First-principles data

crystal  space group  system  method  remark  result
SiO2 on Si(001)  -  Si dangling bond (backed by three Si, a centre of the Pb family) near the interface, 0.9 Å into the Si from interface 1, total charge 0, reaction: Si-Cl + H2O → Si-OH + HCl  DFT-HSE06  one path at one site in one model; the climb out of an intermediate well exceeds this barrier; more than one step, with one saddle converged; the products have a lower arrangement; not checked against measurements  reverse barrier 0.03 eV
initially bare tetragonal SrTiO3(001), SrO-ended, after replacing 0.8 O per nm² by S  -  reaction O(surface) + H2S(g) → S(surface) + H2O(g), 1.21 nm² cell  r²SCAN+rVV10  not checked against measurements  coverage-averaged reaction energy, 0 → this coverage -1.36 eV
bare Cu(100)  -  ordered monolayer of C6H6O (R-OH → RO* + ½ H2, R = phenyl), 3.94 molecules per nm², 2 per cell  optB88-vdW on rev-vdW-DF2 geometries  not checked against measurements; noisy by about 0.05 eV  bare-surface work function Φ0 4.83 eV
low-density a-InGaZnO4 model with ρ = 5.24 g·cm⁻³  -  Ga atom (bonded to 5 O; 3.85 Å from the defect) at an O vacancy with one H 2.4 Å away (charge -1; as H on metal; the missing O was bonded to 1 Ga and 2 Zn; the metals nearest to the vacant site are Zn at 1.5 Å, Ga at 1.6 Å, Zn at 1.6 Å, Zn at 3.5 Å and Ga at 3.6 Å)  HSE06 on r²SCAN geometries  such values missed their lab check; a learned potential made the glass; metals trap two of the electrons, and in HSE06 such forms are almost never as stable as charge +1  NQCC C_Q for Ga-71 -8.8 MHz
Si-Ge bond-breaking step in wet etching of SiGe (modeled by the SiF3-Ge(SiH3)3 cluster) by liquid water  -  model with 3 extra explicit waters, reacting associatively in pure water  ωB97M-V/C-PCM//B3LYP-D4  this method missed its lab check; in ωB97M-V/SMD it lies below a neighboring minimum, so is no barrier from that side  Gibbs free energy of TS3 (H transfer) relative to the separated reactants at 25 °C 46.3 kJ/mol
interstitial H near the interface of HfO2 on Ge(001)  -  3.8 Å into the amorphous HfO2 from interface 1, the upper (001) face of Ge against HfO2, bonded to 1 O at charge +1, bonded to 3 Hf at charge -1  HISS  one site in one model; a metastable level in HSE06; includes a wider rearrangement of the stack; its rebonding leaves an atom further out short of a bond; the same calculation in HSE06 missed its lab check  (0/-1) charge transition level above the Ge VBM 0.29 eV
hydroxylated α-Al2O3(0001), with 15.3 bridging OH per nm²  -  C atom (in C2H5Al; bonded to 3 H and Al) of the adsorbed product of the step O-AlMe2* + O → O-AlMe(CH2)* + OH (earlier: AlMe3 monomer binds at O-H and loses Me as CH4), coverage 0.73 per nm²  PBEsol ΔSCF on r²SCAN+rVV10 geometries  its lab check passed, but had no case like this; the product may have lower forms  C 1s BE (vs. E_vac of the adsorbate-free surface, one-point calibration to experiment) 287.69 eV
hydroxylated anatase TiO2(001) slab with 4.7 terminally bound OH per nm² of surface  -  C atom (in C2H8NOTi; bonded to 3 H and N; one of 2 alike) of the adsorbed product of the step (O)2Ti(NMe2)2* + H2O → (O)2Ti(NMe2)(OH)* + HNMe2 (earlier: Ti(NMe2)4 binds at O-H and loses NMe2 as HNMe2, then the grafted group loses NMe2 as HNMe2 to another O-H), coverage 0.78 × 10¹⁴ cm⁻²  r²SCAN on r²SCAN+rVV10 geometries  the real surface's full reconstruction is left out; one NMe2 had taken a further hydrogen beforehand, which the equation doesn't show; the product may have lower forms  Bader effective charge of carbon in the ground state 0.29 e; C Bader charge (core-hole state, incl. hole charge) -0.78 e; adsorbate's uptake of Bader electrons in response to core ionisation (overstates the charge transfer) 0.16
amorphous indium zinc oxide with an atomic In:Zn ratio of 2:1  -  In atom (bonded to 5 O and 1 H; to 6 O without the defect; 2.26 Å from the defect) at an O vacancy holding two H (charge 0; as two H on metals; the missing O was bonded to 4 In; nearest metals In at 2.1 Å, In at 2.3 Å, In at 2.4 Å, In at 2.8 Å and Zn at 3.7 Å)  HSE06 on r²SCAN geometries  such values missed their lab check, which had only other elements; a learned potential made the glass  ¹¹⁵In nuclear quadrupole coupling constant (C_Q) -160 MHz
zinc-blende CdTe  F-43m  Hf on Cd's site, charge +2, atom: Cd with 4 Te at 2.81 to 2.98 Å, 4.7 Å from the defect  HSE06 ΔSCF on r²SCAN geometries  such values missed their lab check, which had only other elements  EB(Cd 3d) − EB(Cd 3d, perfect crystal) 0.60 eV
threefold-coordinated Si atom bonded to two Ge and one Si close to the interface between a HfO2/SiO2 bilayer and Si0.75Ge0.25(001) epitaxially strained to Si  -  0.6 Å into the Si0.75Ge0.25 from interface 4, the lower (001) face of Si0.75Ge0.25 against SiO2, total charge 0, reaction: Si-H + H2O → Si-OH + H2  HSE06 + transition-state theory with a kT/h prefactor  one path at one site in one model; not checked against measurements  common logarithm of the forward rate coefficient in s⁻¹, with zero-point correction, at 125 °C -6.5; common logarithm of the forward rate coefficient in s⁻¹, with zero-point correction, at 400 °C 1.7; log10 of the ZPE-corrected reverse rate constant in s⁻¹ at 125 °C -9.0; log10 of the ZPE-corrected reverse rate constant in s⁻¹ at 400 °C 0.2
4H-SiC  P63mc  Sc on Si's site next to Ti on Si's site, 4H polytype, charge 0, spin 1/2, on the quasi-cubic site of Si and the quasi-cubic site of Si, about C1 symmetry, nucleus: Si with 4 C at 1.87 to 1.88 Å, 1.87 Å from the atom with the most spin  DD-PBE0 on HSE06 geometries  the isotropic part lacks core polarization  ²⁹Si isotropic hyperfine coupling constant 25.6 MHz; anisotropic HF interaction constant b for ²⁹Si (defined by A∥ = a + 2b) 0.76 MHz
amorphous indium gallium oxide with an atomic In:Ga ratio of 1:5  -  O atom (bonded to 1 In and 2 Ga; 3.13 Å from the defect) at interstitial H (charge +1; as a hydroxyl; nearest metals Ga at 2.5 Å, Ga at 2.6 Å, In at 2.8 Å, Ga at 2.8 Å and Ga at 2.8 Å)  DFT-r2SCAN  such values missed their lab check; a learned potential made the glass; includes a lasting rearrangement of the glass  ¹⁷O QCC (C_Q) 5.32 MHz; quadrupolar asymmetry 0.46
a bilayer of GaSe-type GaInSe2 (Se-Ga-In-Se from the bottom) on ZrSe2 in AbC AccA stacking  -  sites lettered from the bottom, anions in capitals, strained to a common lattice  r²SCAN+rVV10  not checked against measurements  vertical distance between the nearest atomic planes of adjacent layers 3.174 angstrom; change in electrostatic potential from the bottom vacuum to the top vacuum -239.0 mV; interlayer shear mode frequency in the rigid-layer approximation 14.2 cm-1; rigid-layer compressional mode frequency 28.0 cm-1; net electron gain of the top layer from the bottom layer -1.54 ×10¹² cm⁻²
unsupported 6-cation-layer (100) slab cleaved from ferroelectric o-ZrO2 (Pca21)  -  polarization along c, NH3 adsorbed on both sides, 1 per side per 26 Å² surface cell  PBEsol on r²SCAN+rVV10 geometries  not checked against measurements; the bare film is only metastable  integral adsorption energy per NH3, starting from the uncovered film (negative for exothermic uptake) -1.170 eV
monoclinic HfO2  P21/c  Y on Hf's site next to interstitial H, charge +1, spin 1/2, about C1 symmetry, nucleus: Hf with 7 O at 2.06 to 2.19 Å, 2.17 Å from the atom with the most spin  PBEsol on HSE06 geometries  -  spin density integrated over the atom's Voronoi cell -0.011 electrons
hydroxylated bixbyite In2O3(111) surface with 3.4 bridging OH groups per nm²  -  surface In atom (bonded to 5 O; 1.5 Å below the adsorbate-free surface's top heavy atom) beside the adsorbed product of the step O-H* + AlCl3 → O-AlCl2* + HCl, coverage 0.56 × 10¹⁴ cm⁻²  PBEsol ΔSCF on r²SCAN+rVV10 geometries  its lab check passed, but had no case like this; the product may have lower forms  ΔBE(In 3d5/2) vs. the substrate peak 0.50 eV
amorphous indium gallium zinc oxide with an atomic ratio of In:Ga:Zn = 4:1:1  -  O atom (neighbours Zn at 1.91 Å (which has 4 O), In at 2.07 Å (5 O), In at 2.15 Å (4 O); 3.46 Å from the defect) at an O vacancy (charge 0; the missing O was bonded to 3 In and 1 Zn; nearest metals In at 1.9 Å, In at 2.2 Å, Zn at 2.5 Å, In at 2.6 Å and Ga at 3.2 Å)  LAK with a full core hole on r²SCAN geometries  such values missed their lab check; a learned potential made the glass  O K-edge XANES onset shift (same atom, with defect minus without) -0.80 eV; O K-edge absorption centroid shift relative to the same atom without the defect 0.29 eV
hydroxylated (101) surface of α-cristobalite SiO2, 4.9 OH nm⁻², all single silanols  -  reaction O-GaCl2* + Sb(SiMe3)3 → O-GaCl(Sb(SiMe3)2)* + SiMe3Cl (ligand swap with a co-reactant; following O-H* + GaCl3 → O-GaCl2* + HCl; the grafted Ga is bonded to one O and one OH of the surface), surface supercell of 1.63 nm²  ωB97M-V//r²SCAN+rVV10  not checked against measurements  energy barrier measured from the adsorbed state 1.32 eV; energy of the transition state above the separated reactants -0.18 eV; reverse barrier height with respect to the products in their adsorbed state 1.19 eV
single Hf atom adsorbed at an A-type, square-microfaceted step of Re(0001)  -  -  RPBE  -  step attachment energy at the ascending step edge, relative to the terrace (negative if bound to the step) -1.051 eV
cubic RuSi  Pm-3m, no. 221  V_Ru–I complex, I coordinated by 8 Si and 6 Ru  DFT-r2SCAN  -  shortest iodine-silicon distance 2.73 angstrom; shortest iodine-ruthenium distance 2.95 angstrom; off-center displacement of I from the vacancy at the nearest ideal Ru site 0.00 angstrom
amorphous SiCN:H dielectric whose H atomic fraction is 21% (represented by Si46N32C26H28)  -  one Ne atom, at one cell's bottleneck, in a ring of 10 Si, 7 C and 3 N atoms, centred 1.83 Å from the nearest atom of the undisturbed glass, closest contact Ne to H 1.97 Å  transition-state theory on r²SCAN+rVV10  not checked against measurements; the glass is a bond-switching model; uncertain by an order of magnitude or more; a real film may be far more permeable  log10 of that cell's dilute-gas permeability in mol/(m s Pa) at 25 °C -17.9; log10 of that cell's dilute-gas permeability in mol/(m s Pa) at 200 °C -16.3; log10 of that cell's dilute-gas permeability in mol/(m s Pa) at 400 °C -15.5
complex of Nb(CH3)3Cl2 with Al(CH3)2Cl formed when Nb(CH3)2Cl3 and Al(CH3)3 exchange ligands in the gas phase  -  total electron spin 0  ωB97M-V//ωB97X-D3(BJ)  not checked against measurements  ΔH(298 K) relative to separated reactants -86.3 kJ/mol
Ce-doped rutile GeO2 (P42/mnm) with 4.17% of the Ge sites substituted (1.5×10²¹ cm⁻³)  -  periodic charge-neutral dopants, lattice of the undoped crystal from r2SCAN, site point group mmm, no spin-orbit coupling  TASK on r²SCAN geometries  not checked against measurements; another form is close in energy, and other methods may prefer it  host-band free-carrier density normalised to the dopant density 0.00